[PET-OMAD-S (machine-learned potential)] NbO2 (I41/amd), -1% biaxial strain in the (110) plane: strain energy Es = 1.837 meV atom⁻¹, ⟨σ∥⟩ (tension positive) = -2.518 GPa
[optB88-vdW] tetragonal YNaAsBr (No. 123), -2% (001) biaxial strain: strain energy Es = 10.23 meV atom⁻¹, ⟨σ∥⟩ (tension positive) = -3.451 GPa
[r2SCAN+D3(BJ)] monoclinic KCsGe2Br6 (No. 6), -1% axial strain in the [100] direction: strain energy Es = 0.261 meV atom⁻¹, uniaxial stress (tension positive) = -0.218 GPa
[PBEsol] tetragonal ZrHfO4 (No. 115), +2.4% axial strain in the [001] direction: strain energy Es = 5.265 meV atom⁻¹, uniaxial stress (tension positive) = 6.649 GPa
[SevenNet-l3i5 (machine-learned potential)] tetragonal AlCeGe (No. 109), +1.5% axial strain in the [100] direction: strain energy Es = 1.132 meV atom⁻¹, uniaxial stress (tension positive) = 1.097 GPa
[PBEsol] monoclinic In2GeSiO7 (No. 8), -0.8% (100) biaxial strain: strain energy Es = 1.075 meV atom⁻¹, ⟨σ∥⟩ (tension positive) = -1.504 GPa
[PET-OMAD-S (machine-learned potential)] trigonal SiGe (No. 156), +2.4% (0001) biaxial strain: strain energy Es = 12.47 meV atom⁻¹, ⟨σ∥⟩ (tension positive) = 3.799 GPa
[MEAM (force field)] orthorhombic Al2NiCo (No. 65), +0.5% (001) biaxial strain (remark: doubtful: it relaxed to a cell whose proportions differ from the given one's by over 8%): strain energy Es = 0.390 meV atom⁻¹, ⟨σ∥⟩ (tension positive) = 1.014 GPa
[PBEsol] chalcopyrite CuInSe2 (I-42d), +3% biaxial strain in the (001) plane, other dimensions held: strain energy Es = 16.40 meV atom⁻¹, ⟨σ∥⟩ (tension positive) = 3.501 GPa
[r2SCAN+D3(BJ)] tetragonal TeSe3 (No. 123), +0.8% axial strain in the [001] direction (remark: doubtful): strain energy Es = 0.206 meV atom⁻¹
[SevenNet-0 (machine-learned potential)] HfZrTi2Si4 (Pm), +2.4% biaxial strain in the (001) plane: strain energy Es = 11.79 meV atom⁻¹, ⟨σ∥⟩ (tension positive) = 4.734 GPa
[PBEsol+D3(BJ)] trigonal Te (No. 152), -2% (0001) biaxial strain: strain energy Es = 4.351 meV atom⁻¹, ⟨σ∥⟩ (tension positive) = -1.165 GPa
[MACE-MPA-0 (machine-learned potential)] monoclinic NbTaN (No. 8), +1.6% (001) biaxial strain: strain energy Es = 7.873 meV atom⁻¹, ⟨σ∥⟩ (tension positive) = 5.748 GPa
[PBEsol] monoclinic Ga4SbP3As2 (No. 8), +1% (001) biaxial strain: strain energy Es = 0.983 meV atom⁻¹, ⟨σ∥⟩ (tension positive) = 0.763 GPa
[PBE] Sn5Si7 (P3m1), +1.6% biaxial strain in the (10-10) plane, other dimensions held: strain energy Es = 4.685 meV atom⁻¹, ⟨σ∥⟩ (tension positive) = 1.896 GPa
[PET-OMat-S (machine-learned potential)] orthorhombic MnPt2Fe (No. 47), -3% axial strain in the [010] direction: strain energy Es = 7.518 meV atom⁻¹, uniaxial stress (tension positive) = -5.920 GPa
[PBE] zinc-blende AlAs (No. 216), +2% (111) biaxial strain: strain energy Es = 8.520 meV atom⁻¹, ⟨σ∥⟩ (tension positive) = 2.826 GPa
[GFN1-xTB (tight binding)] Ge5Si3 (Cm), +2% biaxial strain in the (001) plane: strain energy Es = 7.122 meV atom⁻¹, ⟨σ∥⟩ (tension positive) = 2.364 GPa
[PET-OMAD-S (machine-learned potential)] delta-MoN (P63mc), -3% uniaxial strain along [0001]: strain energy Es = 14.00 meV atom⁻¹, uniaxial stress (tension positive) = -15.41 GPa
[MACE-MPA-0 (machine-learned potential)] monoclinic Cd5S2Se3 (No. 12), under +6.75% shear between [100] and [010]: strain energy Es = 9.064 meV atom⁻¹, τ_shear = 1.854 GPa
[RPBE] tetragonal ZnLi6O4 (No. 137), +1.5% (001) biaxial strain: strain energy Es = 2.576 meV atom⁻¹, ⟨σ∥⟩ (tension positive) = 2.707 GPa
[AM05] orthorhombic ZnMgO2 (No. 26), +3% [100] uniaxial strain, lateral dimensions fixed: strain energy Es = 6.522 meV atom⁻¹, uniaxial stress (tension positive) = 5.601 GPa
[MACE-MPA-0 (machine-learned potential)] monoclinic Ga4ZnNi (No. 12), -2.25% (001) biaxial strain: strain energy Es = 6.072 meV atom⁻¹, ⟨σ∥⟩ (tension positive) = -2.510 GPa
[PET-MAD-S 1.6 (machine-learned potential)] orthorhombic CuNa2P (No. 63), +2.4% axial strain in the [100] direction: strain energy Es = 2.619 meV atom⁻¹, uniaxial stress (tension positive) = 1.729 GPa